Computed values

| crystal | space group | system | method | result |
|---|---|---|---|---|
| (101) O4RhSr2 surface | I41/acd | terminated by O over SrO and Rh | r2SCAN | on-site magnetic moment μ of the outermost Rh atoms 0.65 μ_B |
| As2Se3 | C2/m | Se antisite on the As site, Wyckoff site 4i, x = 0.12, y = 0, z = 0.43 | DD-RSH-CAM | zero-phonon line (ZPL) for electron capture at q = +1 0.53 eV; dFC (electron capture, initial charge state +1) 0.58 eV; mean phonon energy ħω for electron capture at q = +1 11 meV; HR factor S, lower limit (e⁻ capture, charge state +1) 51.4; classical NMP barrier (e⁻ capture, initial charge state +1) 0.00 eV |